| Compound | Space group | Method | Mean interband ε2 from 800 to 2500 nm |
|---|---|---|---|
| Y4AuPSe2 | No. 10 | DFT-r2SCAN | 22 |
| ZrCu4Si2 | No. 136 | DFT-r2SCAN | 37 |
| LaMn2Si2B | No. 123 | DFT-r2SCAN | 27 |
| IrPdIn2 | P4/mmm | DFT-r2SCAN | 13 |